α-cristobalite SiO2(101) with 4.9 single silanols per nm², reaction O-Fe(C5H5)* + NH3 → O-Fe(NH2)* + CpH (co-reactant's ligand exchange; following O-H* + FeCp2 → O-Fe(C5H5)* + CpH; the grafted Fe is bonded to one O and one OH of the surface), 1.63 nm² cell by r2SCAN+rVV10 => R(H-C) in the transition-state geometry, new bond 1.27 Å, R(Fe-N) in the transition-state geometry, new bond 1.99 Å, R(N-H) in the transition-state geometry, bond broken 1.57 Å, TS bond length r(Fe–C), shortest of 5 bonds broken in the reaction 2.22 Å, TS bond length r(Fe–C), longest of 5 bonds broken in the reaction 2.92 Å, lower bound on the imaginary frequency of the transition state 863 1/cm